Computed values

We ran RPBE on Mn at the Σ11 (113) symmetric tilt boundary about [11̄0] in fcc Ir (solute coverage of 1.17 nm⁻²) (remark: the same calculation in r2SCAN missed its lab check) and found that its minimum segregation energy over all sites, relative to the most stable bulk Ir site (negative if bound) is -0.07 eV.